Simulation summary

Hf$_5$S$_2$Se$_6$Te$_2$ in P3m1, neutral point defect $\mathrm{V_{Se}}$ (site 1 of 6), 45-site supercell; HSE06+D3(BJ); density of electronic states g(E) within roughly 0.4 eV on either side of the Fermi level: 0.241 states/eV per atom
La-Ag-Sn compound La$_5$Ag$_2$Sn in I4/mcm; HSE06 hybrid DFT; density of electronic states g(E) within roughly 0.4 eV on either side of the Fermi level: 0.978 states/eV per atom
TaSe4 in C2/c, neutral Ar interstitial, 30-atom cell; HSE06 hybrid DFT; density of electronic states g(E) within roughly 0.4 eV on either side of the Fermi level: 0.170 states/eV per atom
TiPo in P63/mmc; DFT-LDA; density of electronic states g(E) within roughly 0.4 eV on either side of the Fermi level: 0.880 states/eV per atom